{"compound": "180° polarization domain wall on the (010) plane of orthorhombic ZrO2 (space group No. 29, Pca2_1)", "system": "with the tetragonal pattern reversed and the polar layers shifted by half a cell, at +1% biaxial strain across the polar axis", "method": "LDA on r2SCAN+rVV10 geometries", "remark": "not checked against measurements", "domain wall formation energy per unit area [mJ/m²]": 250.8, "coherent domain-wall motion barrier per step, with O kept in its cation tetrahedron [mJ/m²]": 401.9}
{"compound": "180° polarization domain wall on the (100) plane of orthorhombic HfO2 (space group No. 29, Pca2_1)", "system": "tetragonal pattern, in-register polar layers, -3% biaxial strain perpendicular to the polar axis", "method": "LDA on r2SCAN+rVV10 geometries", "remark": "not checked against measurements", "domain wall formation energy per unit area [mJ/m²]": 319.7, "coherent domain-wall motion barrier per step, with O kept in its cation tetrahedron [mJ/m²]": 76.8}
{"compound": "the 180° domain wall on (010) in polar orthorhombic (Pca21) Hf0.5Zr0.5O2", "system": "with the tetragonal pattern reversed and the polar layers in register, which is locally Pbca, cations ordered in planes that alternate along c, at +1% biaxial strain across the polar axis", "method": "HSE06 on r2SCAN+rVV10 geometries", "remark": "not checked against measurements", "domain wall formation energy per unit area [mJ/m²]": 14.9, "barrier for the whole wall to move one step with oxygen crossing the cation plane [mJ/m²]": 260.6}